crystal	space group	system	functional	result
delafossite AgCoO2	R-3m	-	r2SCAN+U	mean atomic volume 10.9 A^3/atom
Mg9Al2P8	Cc	(111) surface	r²SCAN	specific surface energy 0.67 J/m²